Computed values

When ScIn₃S₆ in No. 146 is calculated with DFT (r2SCAN) (remark: signs depend on the cell's orientation), the electronic EO coefficient r11^el is -0.15 pm/V, the electronic EO coefficient r13^el is 0.04 pm/V, the electronic EO coefficient r51^el is 0.04 pm/V, the electronic EO coefficient r33^el is 0.23 pm/V, the electronic EO coefficient r22^el is -0.48 pm/V and the electronic EO coefficient r41^el is 0.00 pm/V.
We ran DFT (r2SCAN) on YAlCO in No. 186 (remark: signs depend on the cell's orientation) and found that its electronic EO coefficient r33^el is 3.89 pm/V, its electronic EO coefficient r51^el is -1.50 pm/V and its electronic EO coefficient r13^el is -1.15 pm/V.